Compound, Symmetry, Theory, Result
Hf2Al6Si, C2/m, r²SCAN, "electrons per atom (filled shells, Hf 5d) 3.5; band centre from the Fermi level (filled shells, Hf 5d) -2.52 eV; electrons per atom (filled shells, Al 3p) 2.1; band centre from the Fermi level (filled shells, Al 3p) -3.92 eV; electrons per atom (filled shells, Si 3p) 2.6; band centre from the Fermi level (filled shells, Si 3p) -3.87 eV"
CuSeO4, C2/c, r2SCAN+U, "electrons per atom (filled shells, Cu 3d) 9.2; band centre from the valence band top (filled shells, Cu 3d) -3.32 eV; electrons per atom (filled shells, Se 4p) 1.4; band centre from the valence band top (filled shells, Se 4p) -5.98 eV; electrons per atom (filled shells, O 2p) 4.9; band centre from the valence band top (filled shells, O 2p) -2.94 eV"
C15H15N5O2, "P-1, No. 2", r2SCAN+rVV10, "electrons per atom (filled shells, C 2p) 2.6; band centre from the valence band top (filled shells, C 2p) -5.51 eV; electrons per atom (filled shells, H 1s) 0.6; band centre from the valence band top (filled shells, H 1s) -7.18 eV; electrons per atom (filled shells, O 2p) 5.0; band centre from the valence band top (filled shells, O 2p) -4.78 eV"
C14H10Cu2N6O, Pc, r2SCAN+rVV10, "electrons per atom (filled shells, N 2p) 3.4; band centre from the valence band top (filled shells, N 2p) -5.58 eV; electrons per atom (filled shells, H 1s) 0.6; band centre from the valence band top (filled shells, H 1s) -7.28 eV"
CsFe4HC13O13, "Cc, No. 9", r2SCAN+rVV10, "electrons per atom (filled shells, Cs 5p) 6.0; band centre from the valence band top (filled shells, Cs 5p) -7.49 eV; electrons per atom (filled shells, Fe 3d) 6.9; band centre from the valence band top (filled shells, Fe 3d) -2.30 eV; electrons per atom (filled shells, H 1s) 1.1; band centre from the valence band top (filled shells, H 1s) -4.31 eV"
YNiPb, Pnma, r²SCAN, "electrons per atom (filled shells, Pb 6p) 3.1; band centre from the Fermi level (filled shells, Pb 6p) -2.65 eV"
F8H2K2Ti, "P2_1/c, No. 14", r²SCAN, "electrons per atom (filled shells, K 3p) 6.0; band centre from the valence band top (filled shells, K 3p) -8.85 eV; electrons per atom (filled shells, Ti 3d) 1.7; band centre from the valence band top (filled shells, Ti 3d) -2.48 eV; electrons per atom (filled shells, H 1s) 0.3; band centre from the valence band top (filled shells, H 1s) -5.18 eV"
F8K3Tl3Zn, "R-3m, No. 166", r²SCAN, "electrons per atom (filled shells, Zn 3d) 10; band centre from the valence band top (filled shells, Zn 3d) -3.19 eV; electrons per atom (filled shells, F 2p) 5.7; band centre from the valence band top (filled shells, F 2p) -2.24 eV"
C18H14N2O, "C2/c, No. 15", r2SCAN+rVV10, "electrons per atom (filled shells, C 2p) 2.8; band centre from the valence band top (filled shells, C 2p) -4.98 eV; electrons per atom (filled shells, H 1s) 0.7; band centre from the valence band top (filled shells, H 1s) -6.11 eV; electrons per atom (filled shells, O 2p) 4.2; band centre from the valence band top (filled shells, O 2p) -5.89 eV"
Pt4Rh2Sb, "C2/m, No. 12", r²SCAN, "electrons per atom (filled shells, Rh 4d) 8.4; band centre from the Fermi level (filled shells, Rh 4d) -2.59 eV; electrons per atom (filled shells, Pt 5d) 9.0; band centre from the Fermi level (filled shells, Pt 5d) -3.46 eV; electrons per atom (filled shells, Sb 5s) 1.5; band centre from the Fermi level (filled shells, Sb 5s) -11.00 eV"
YVSn, P4/nmm, r²SCAN, "electrons per atom (filled shells, Y 4d) 2.1; band centre from the Fermi level (filled shells, Y 4d) -1.65 eV; electrons per atom (filled shells, V 3d) 3.8; band centre from the Fermi level (filled shells, V 3d) -1.17 eV; electrons per atom (filled shells, Sn 5s) 1.3; band centre from the Fermi level (filled shells, Sn 5s) -7.66 eV"
Fe4Ge2Ni, "R-3m, No. 166", r²SCAN, "electrons per atom (filled shells, Fe 3d) 6.8; band centre from the Fermi level (filled shells, Fe 3d) -2.69 eV; electrons per atom (filled shells, Ni 3d) 8.9; band centre from the Fermi level (filled shells, Ni 3d) -2.29 eV; electrons per atom (filled shells, Ge 4s) 1.5; band centre from the Fermi level (filled shells, Ge 4s) -9.85 eV"